Calculated properties

* initially bare Si(100), with buckled dimers (p(2×2)), after adsorbing 8.5 F per nm², removal of one surface atom as SiF2(g), 1.18 nm² cell: r²SCAN+rVV10 (remark: not checked against measurements; a rebuilt layer, which a real surface needn't reach; an upper bound) E_rem, lowest value among the sites found, any ligands sourced from the surface 3.31 eV
* bare Al(110) following oxygen adsorption, 26.7 × 10¹⁴ cm⁻² O added, removal of one surface atom as AlO(g), surface area of 0.90 nm² per cell: r²SCAN+rVV10 (remark: not checked against measurements; a rebuilt layer, which a real surface needn't reach; an upper bound) E_rem, lowest value among the sites found, any ligands sourced from the surface 8.11 eV